La2ZnGa (space group P4/mmm)
functional: PET-OMat-S (machine-learned potential)
ΔH_f: -0.4 eV per atom